Calculated properties

When hexagonal Ti₄InN₃ in No. 194 is calculated with r²SCAN, the principal component of the electric field gradient at the indium site is -20.7 ×10²¹ V/m², the EFG asymmetry parameter η at the In site is 0.00, the modulus of the indium nuclear quadrupole coupling e²Qq/h is 386 MHz and the highest pure quadrupole resonance frequency of indium is 64.3 MHz.
We ran r2SCAN+rVV10 on tetragonal CaTlRbBr₄ in No. 107 and found that its principal component of the electric field gradient at the rubidium site is -2.54 ×10²¹ V/m², its EFG asymmetry parameter η at the Rb site is 0.00, its modulus of the rubidium nuclear quadrupole coupling e²Qq/h is 8.18 MHz, its highest pure quadrupole resonance frequency of rubidium is 4.09 MHz, its principal component of the electric field gradient at the thallium site is -12.2 ×10²¹ V/m² and its EFG asymmetry parameter η at the Tl site is 0.00.